formula; symmetry; method; remark; result
Sn3Se4Te2; P-3m1, No. 164; r2SCAN+rVV10; without LO-TO splitting; top zone-centre optical mode 243 cm^-1
RbKAuAs; P21/m, No. 11; HSE06 hybrid DFT; doubtful: it includes the strain energy of another functional's geometry; ΔE_f -0.54 eV per atom